Calculated properties

According to DFT-r2SCAN, triclinic Fe5B12N12Se5 (No. 2) has a largest atomic moment of 2.95 μB, a magnetisation of 0.00 T and a lead of parallel spins over the best other order of -219 meV per magnetic atom.
At the DFT-r2SCAN level, cubic CuGa3O6 (No. 206) shows a largest atomic moment of 1.01 μB, a magnetisation of 0.00 T and a lead of parallel spins over the best other order of -34 meV per magnetic atom.
At the DFT-r2SCAN level, trigonal Li2Fe3Al3Zr2Ti2O18 (No. 150) shows a largest atomic moment of 3.62 μB, a magnetisation of 0.00 T and a lead of parallel spins over the best other order of -318.2 meV per magnetic atom.
At the r2SCAN+U level, rhombohedral InGaV2O6 (No. 146) shows a largest atomic moment of 1.54 μB, a magnetisation of 0.00 T and a lead of parallel spins over the best other order of -7 meV per magnetic atom.